Computed values

Q: What does r2SCAN+rVV10 give for Dy2NF2 [#164]?
A: The bulk elastic modulus is 133 GPa.

Q: What does DFT-r2SCAN give for NiPd2Sn6 [P-3m1]?
A: The bulk elastic modulus is 91 GPa.

Q: What does r2SCAN+rVV10 give for Ba6AgS5 (barium silver sulfide) [#12]?
A: The bulk elastic modulus is 41 GPa.

Task: estimate the DFT-PBEsol result for Hf8BC3N4 [R-3m].
Answer: bulk elastic modulus 255 GPa